Computed values

1. LiVTe2 [#12]: DFT-r2SCAN largest atomic moment 2.14 μB, magnetisation 0.25 T, size of the spin polarisation at Fermi level 82 %, lead of parallel spins over the best other order 8 meV per magnetic atom
2. Zr2Mn3Ga [#194]: DFT-r2SCAN largest atomic moment 3.47 μB, magnetisation 0.00 T, size of the spin polarisation at Fermi level 0.00 %, lead of parallel spins over the best other order -35 meV per magnetic atom
3. VMoF8 [#12]: r2SCAN+U+rVV10 (remark: the magnetic order is undecided) largest atomic moment 1.54 μB, magnetisation 0.23 T, lead of parallel spins over the best other order 0.0 meV per magnetic atom
4. BeMnF6 [#44]: DFT-r2SCAN largest atomic moment 2.32 μB, magnetisation 0.00 T, lead of parallel spins over the best other order -2 meV per magnetic atom
5. YCoTiI7 [C2/m]: r2SCAN+U+rVV10 largest atomic moment 2.57 μB, magnetisation 0.00 T, lead of parallel spins over the best other order -15 meV per magnetic atom
6. TiMn2Rh [#123]: DFT-r2SCAN (remark: the magnetic order is undecided) largest atomic moment 3.93 μB, magnetisation 0.46 T, size of the spin polarisation at Fermi level 35 %, lead of parallel spins over the best other order -163 meV per magnetic atom
7. Ni2Pd3 [I4/mmm]: DFT-r2SCAN (remark: the magnetic order is undecided) largest atomic moment 0.90 μB, magnetisation 0.39 T, size of the spin polarisation at Fermi level 52 %, lead of parallel spins over the best other order 3 meV per magnetic atom
8. GeNbO [C2]: DFT-r2SCAN (remark: the magnetic order is undecided) largest atomic moment 0.14 μB, magnetisation 0.02 T, size of the spin polarisation at Fermi level 1 %
9. LaCo2AlO5 [#1]: r2SCAN+U largest atomic moment 2.59 μB, magnetisation 0.00 T, lead of parallel spins over the best other order -38 meV per magnetic atom
10. GaTcO4 [I41md]: DFT-r2SCAN (remark: the magnetic order is undecided) largest atomic moment 1.15 μB, magnetisation 0.37 T, size of the spin polarisation at Fermi level 100 %, lead of parallel spins over the best other order 2 meV per magnetic atom
11. CaNiN2 [#6]: DFT-r2SCAN largest atomic moment 0.39 μB, magnetisation 0.00 T, size of the spin polarisation at Fermi level 0.00 %, lead of parallel spins over the best other order -16 meV per magnetic atom
12. ScVO3 [#148]: DFT-r2SCAN (remark: the magnetic order is undecided) largest atomic moment 1.51 μB, magnetisation 0.00 T, lead of parallel spins over the best other order 0.0 meV per magnetic atom
13. LiMn2Hg [#225]: DFT-r2SCAN largest atomic moment 4.27 μB, magnetisation 0.00 T, size of the spin polarisation at Fermi level 0.00 %, lead of parallel spins over the best other order -62 meV per magnetic atom
14. Sn2IrO6 [#14]: r2SCAN+rVV10 (remark: the magnetic order is undecided) largest atomic moment 0.07 μB, magnetisation 0.01 T, size of the spin polarisation at Fermi level 7 %, lead of parallel spins over the best other order 1 meV per magnetic atom
15. TcMn2Fe [#47]: DFT-r2SCAN largest atomic moment 3.55 μB, magnetisation 0.63 T, size of the spin polarisation at Fermi level 26 %
16. MnSi2B2O8 [#14]: r2SCAN+U (remark: the magnetic order is undecided) largest atomic moment 4.30 μB, magnetisation 0.00 T, lead of parallel spins over the best other order 0.0 meV per magnetic atom